Computed values

We ran DFT (PBEsol) on the (110) facet of B2 TiZn (film thickness 6.6 Å) and found that its average nearest-neighbor distance is 2.663 Å, its slab thickness d between the centres of the outermost atoms is 4.467 Å and its shortest nearest-neighbor distance is 2.641 Å.
When a nanosheet of ordered InSe₀.₅S₀.₅ (P6₃mc) (thickness 1 layer) is calculated with PBE+D3(BJ), the average nearest-neighbor distance is 2.599 Å, the vertical distance between the top and bottom atoms is 5.289 Å and the unit-cell edge length a is 3.949 Å.
When the (100) facet of Ga₃As₂Sb (Imm2) (film thickness 4.1 Å) is calculated with DFT (PBEsol), the average nearest-neighbor distance is 2.452 Å, the slab thickness d between the centres of the outermost atoms is 2.953 Å and the shortest nearest-neighbor distance is 2.415 Å.
When the (100) facet of TiMo (Cmmm) (film thickness 6.3 Å) is calculated with DFT (PBE), the average nearest-neighbor distance is 2.588 Å, the slab thickness d between the centres of the outermost atoms is 4.670 Å and the shortest nearest-neighbor distance is 2.587 Å.
We ran DFT (PBEsol) on the (112̄0) facet of PtCoO₂ delafossite (film thickness 8.4 Å) and found that its average nearest-neighbor distance is 1.890 Å, its slab thickness d between the centres of the outermost atoms is 7.001 Å and its shortest nearest-neighbor distance is 1.836 Å.
We ran DFT (PBEsol) on a (0001) film of TaGe2 (about 11 Å thick, with Si for the outermost Ge) and found that its average nearest-neighbor distance is 2.578 Å, its vertical distance between the top and bottom atoms is 9.195 Å and its nearest-neighbour separation between a substitutional atom and the host film is 2.688 Å.
We ran DFT (PBEsol) on a (0001) film of Au2Ag (about 14 Å thick ({111} on the underlying cubic axes), with Pd for the outermost Au) and found that its average nearest-neighbor distance is 2.797 Å, its vertical distance between the top and bottom atoms is 11.51 Å and its nearest-neighbour separation between a substitutional atom and the host film is 2.764 Å.
When the (010) facet of ordered AlP₀.₅Sb₀.₅ (Cm) (film thickness 4.1 Å) is calculated with DFT (PBE), the average nearest-neighbor distance is 2.399 Å, the slab thickness d between the centres of the outermost atoms is 3.187 Å and the shortest nearest-neighbor distance is 2.305 Å.
When a sheet of SnCdSSe (R3m) (4 layers) is calculated with rev-vdW-DF2, the average nearest-neighbor distance is 2.620 Å, the vertical distance between the top and bottom atoms is 28.72 Å and the mean layer spacing is 7.914 Å.
We ran r2SCAN+rVV10 on a nanosheet of Ti₂CTe₂ (I4/mmm) (2-layer) and found that its average nearest-neighbor distance is 2.377 Å, its vertical distance between the top and bottom atoms is 10.49 Å and its mean layer spacing is 6.592 Å.
When the (11-20) surface of RhCo (R-3m) (5.3 Å film) is calculated with DFT (PBE), the average nearest-neighbor distance is 2.482 Å, the slab thickness d between the centres of the outermost atoms is 3.917 Å and the shortest nearest-neighbor distance is 2.440 Å.
We ran DFT (PBEsol) on the (112̄0) facet of ordered CdSe₀.₅Te₀.₅ (P3m1) (film thickness 6.7 Å) and found that its average nearest-neighbor distance is 2.640 Å, its slab thickness d between the centres of the outermost atoms is 5.005 Å and its shortest nearest-neighbor distance is 2.570 Å.
We ran DFT (PBEsol) on the (112̄0) facet of ordered Ga₀.₅Al₀.₅P (R3m) (film thickness 5.8 Å) and found that its average nearest-neighbor distance is 2.338 Å, its slab thickness d between the centres of the outermost atoms is 4.261 Å and its shortest nearest-neighbor distance is 2.318 Å.
When the (001) facet of NaGdO₂ (I4₁/amd) (film thickness 8.0 Å) is calculated with DFT (PBE), the average nearest-neighbor distance is 2.294 Å, the slab thickness d between the centres of the outermost atoms is 5.721 Å and the shortest nearest-neighbor distance is 2.208 Å.
We ran DFT (PBE) on the (110) facet of hawleyite (cadmium sulfide) (film thickness 18.8 Å) and found that its average nearest-neighbor distance is 2.531 Å, its slab thickness d between the centres of the outermost atoms is 17.04 Å and its shortest nearest-neighbor distance is 2.477 Å.
We ran DFT-LDA on the (100) facet of In₂GaAl₃As₆ (C2/m) (film thickness 6.8 Å) and found that its average nearest-neighbor distance is 2.538 Å, its slab thickness d between the centres of the outermost atoms is 4.989 Å and its shortest nearest-neighbor distance is 2.443 Å.